Simulation summary

r2SCAN+rVV10 gives orthorhombic HgCdAsBr in Pmc2$_{1}$ an average effective mass of the heavier carrier of 0.47 m₀.

r2SCAN+rVV10 gives AsBrCd2 in Pmc2_1 an average effective mass of the heavier carrier of 0.81 m₀.

r2SCAN+rVV10 predicts that Pb3Sb8S15 in C2/c has an average effective mass of the heavier carrier of 1.44 m₀.